First-principles data

trigonal Pd13Tl9 (P-3m1), geometry optimized at the r²SCAN level / r²SCAN / ρλ along the a axis at constant λ: 25.2 ×10⁻¹⁶ Ω m² / ρλ along the c axis at constant λ: 23.9 ×10⁻¹⁶ Ω m² / ρ·λ (constant-MFP model, with ρ taken as 3/Tr σ): 24.8 ×10⁻¹⁶ Ω m²
c-indium sesquioxide, interstitial Pt, in the lowest-energy configuration along its migration path / PBEsol (remark: depends on the cell's size; not checked against measurements) / relaxation volume in charge state +2 with the Fermi level at the valence band maximum: 16.0 Å3 / charge-state +2 relaxation volume, Fermi level pinned to the conduction band edge: 26.6 Å3
β-silicon nitride, Ge–vacancy complex (Ge_Si–Vac_N), N site in a shell of 3 Si, mean radius 1.74 Å, charge states -1 and -2 with net moments of 0 μB and 1 μB respectively, the -1 state being metastable / DD-r2SCAN + one-dimensional multiphonon theory with HSE06 coupling (remark: from an extrapolated curve; such values missed their lab check badly, and real capture can be far faster) / electron trapping cross-section at room temperature, direct multiphonon mechanism, trap charge -1 before capture: 8.7e-20 cm²
F adatom on Si-terminated CoSi2(111) / RPBE//rev-vdW-DF2 (remark: the same calculation in rev-vdW-DF2 missed its lab check on binding energies) / Gibbs free energy change on adsorption (harmonic) at 200 °C and 10 Pa: -3.52 eV / Gibbs free energy change on adsorption (harmonic) at 300 °C and 10 Pa: -3.31 eV / Gibbs free energy change on adsorption (harmonic) at 400 °C and 10 Pa: -3.11 eV